Calculated properties

PBEsol on r2SCAN geometries predicts that vacancy-mediated lithium diffusion in platinum dialuminide in Fm-3m, cubic (replacing aluminum, with an aluminum-site vacancy as its partner) (remark: not checked against measurements) has a solute-vacancy binding energy (positive if they attract) of -0.01 eV.
r2SCAN+rVV10 predicts that the band of the O-H stretch of hydrogen-bonded OH bonded to Si (the lower in wavenumber of 2 such; one mode per cell) at the reacting site after the step O-SiMe3* + ZrCp(NMe2)3 → O-Zr(C5H5)(NMe2)2* + SiMe3(NMe2) (earlier: SiMe3(NMe2) binds at O-H and loses NMe2 as HNMe2) on hydroxylated α-cristobalite SiO2(101) (single silanols, 4.9 OH/nm²) (in-plane cell area of 1.6 nm²) (remark: not checked against measurements; the product may have lower forms) has an infrared intensity (per cell, field normal to the surface) of 880 km/mol.
PBEsol gives polar orthorhombic (Pca21) HfO2 with K on 6.25% of the cation sites and compensating vacancies on 4.69% of the O sites (stress-free, one quasi-random Hf30K2O61 cell, single domain, axis 1 the long one and 3 along the polarization as counted from fluorite) (remark: not checked against measurements; the polar phase is strongly distorted) a piezoelectric constant e33 of -1.25 C/m², a piezoelectric constant e31 of -1.02 C/m², a piezoelectric constant e32 of -1.29 C/m², a piezoelectric constant e15 of -0.08 C/m² and a piezoelectric constant e24 of 0.48 C/m².
DD-r2SCAN predicts that the Fe_Y defect in cubic yttrium(III) oxide (minimum-energy configuration at every charge state) (remark: the supercell may bias an open shell's anisotropy; not checked against measurements) has a slope of the formation energy with tensile biaxial strain in the (001) plane (charge 0) of 119 meV/%, a slope of the formation energy with tensile strain under uniaxial stress along [110] (charge 0, minimum over orientations) of 35 meV/% and a slope of the formation energy with tensile strain under uniaxial stress along [110] (charge 0, maximum over orientations) of 62 meV/%.
rev-vdW-DF2 predicts that the reaction CH3CH2OH* → CH3CHOH* + H* on Ir(111) precovered with 1.9 (Cp) per nm² (1.61 nm² cell) (remark: not checked against measurements; the layer has a lower arrangement that the search missed) has a reaction energy (each species adsorbed separately) of -0.22 eV.
r2SCAN gives a Zn atom (bonded to 4 O; to 5 O without the defect; 2.04 Å from the defect) at an O vacancy with one H 3.9 Å away (charge -1; as H on metal; the missing O was bonded to 1 Ga and 3 Zn; the metals nearest to the vacant site are Zn at 1.5 Å, Zn at 1.6 Å, Zn at 1.8 Å, Zn at 2.0 Å and Zn at 3.3 Å) in amorphous Ga-Zn mixed oxide with a molar Ga-to-Zn ratio of 1:2 (remark: such values missed their lab check; a learned potential made the glass; metals trap two of the electrons, and in HSE06 such forms are almost never as stable as charge +1) a quadrupole coupling C_Q of ⁶⁷Zn of 16.0 MHz and a field-gradient asymmetry η of 0.62.
DD-PBE0 on HSE06 geometries predicts that the Cr_Al defect in α-aluminium oxide (charge +1, spin 1, about C1 symmetry, nucleus: O with 1 Cr at 1.84 Å and 3 Al at 1.89 to 2.04 Å, 1.84 Å from the atom with the most spin) has an isotropic ¹⁷O hyperfine coupling a of 3.30 MHz, an axial ¹⁷O hyperfine coupling b (A∥ = a + 2b) of -3.31 MHz, a quadrupole coupling eQVzz/h of ¹⁷O of -2.89 MHz and a net spin on the atom (in its Voronoi cell) of 0.003 electrons.
transition-state theory with Eckart tunneling on PW6B95-D3(BJ)//ωB97X-D3(BJ) gives Br + RhH(CO)4 → HBr + Rh(CO)4 (abstraction, gas phase) (remark: not checked against measurements; in ωB97M-V at 300 °C it's limited by collisions, so only an upper bound; overstated, as the saddle lies below the reactants) a log10 of the rate constant in cm³ molecule⁻¹ s⁻¹ (100 °C, high-pressure limit) of -9.5, a log10 of the rate constant in cm³ molecule⁻¹ s⁻¹ (200 °C, high-pressure limit) of -9.5, a log10 of the rate constant in cm³ molecule⁻¹ s⁻¹ (300 °C, high-pressure limit) of -9.5 and a log10 of the rate constant in cm³ molecule⁻¹ s⁻¹ (400 °C, high-pressure limit) of -9.4.
r2SCAN predicts that the v_Ge–H_i center in rutile germanium oxide in P42/mnm, tetragonal (Cs-symmetric defect, net charge -3) has a bond length H-O (at the defect) of 0.988 Å, a distance H···O (to the nearest acceptor that the defect's H faces) of 2.074 Å and a net spin moment of 0 μB.
rev-vdW-DF2 gives Al(CH3CH(CH2)CH3)(CH3)* on D0₂₃-ZrAl3(110) (Al-terminated) (remark: some starts fell apart, so it may be short-lived) a net Bader charge on the adsorbate of -0.52 e, a work function change on adsorption (one adsorbate per 1.47 nm²) of -0.16 eV and a highest harmonic wavenumber of the adsorbate of 2993 cm-1.
RPBE//r2SCAN+rVV10 predicts that the etch step (*Ge)2GeBr2 + Br2(g) → (*Ge)GeBr3 + *GeBr (Br2 breaking the Ge-Ge back bond; once the site has reacted with 1 HBr) on Ge(111), with one H on each top Ge atom (1.25 nm² cell) (remark: not checked against measurements) has a reaction energy (from the separated reactants to the product, at the best site found) of -0.31 eV.
RPBE on r2SCAN geometries predicts that Os in solid solution in Ni2Al3 in P-3m1, trigonal (rich limits from the elemental reference phases or the onset of spontaneous vacancy formation, neglecting secondary compound phases) (remark: the same calculation in r2SCAN missed its lab check) has an equilibrium activation energy of diffusion by Ni vacancies, from its most stable site (Ni-rich) of 4.63 eV and an equilibrium activation energy of diffusion by Ni vacancies, from its most stable site (Al-rich) of 3.14 eV.
HSE06 on r2SCAN geometries gives an O atom (bonded to 1 In and 2 Ga; 3.32 Å from the defect) at an O vacancy (charge +2; the missing O was bonded to 3 Ga; nearest metals Ga at 2.2 Å, Ga at 2.6 Å, Ga at 2.6 Å, Ga at 3.1 Å and Ga at 3.2 Å) in amorphous In-Ga oxide (In:Ga = 1:2) (remark: such values missed their lab check; a learned potential made the glass; includes a lasting rearrangement of the glass) a quadrupole coupling C_Q of ¹⁷O of 5.44 MHz.
LAK on r2SCAN geometries gives an O atom (bonded to 2 In and 1 Ga; 2.77 Å from the defect) at an O vacancy holding one H (charge +1; as H on metal; the missing O was bonded to 4 In; nearest metals In at 2.1 Å, In at 2.3 Å, In at 2.5 Å, In at 2.6 Å and Ga at 3.3 Å) in amorphous In-Ga-Zn oxide (In:Ga:Zn = 4:1:1) (remark: such values missed their lab check; a learned potential made the glass) a quadrupole coupling C_Q of ¹⁷O of 5.14 MHz.
rev-vdW-DF2 predicts that the band of the skeletal bend at C bonded to Mo and O (mixed with the skeletal bend at Mo bonded to three Al and five C; the 2nd highest in wavenumber of 4 such; 4 modes per cell) at the reacting site after the step Mo(CO)6 → Mo(CO)5* + CO* on pristine Al(111) (in-plane cell area of 1.1 nm²) (remark: such values missed their lab check in r2SCAN+rVV10; the product may have lower forms) has a harmonic wavenumber (intensity-weighted mean) of 477 cm-1.
r2SCAN predicts that Cl dopant on the C sublattice at the Si core of the 90° Shockley partial on the basal plane in carborundum in P63mc, hexagonal (4H polytype, Burgers vector 1/3⟨1-100⟩, line along ⟨11-20⟩, glide plane (0001), core structure: glide set, with the single-period reconstruction, one defect per 12.3 Å of line) (remark: this method missed its lab check in Si) has a binding energy to the dislocation (positive if they attract, Fermi level at mid-gap, charge +1 at the core and +3 in the bulk) of 2.12 eV, a binding energy to the dislocation (positive if they attract, charge +3) of 1.48 eV, a binding energy to the dislocation (positive if they attract, charge +2) of 1.73 eV and a binding energy to the dislocation (positive if they attract, charge +1) of 2.69 eV.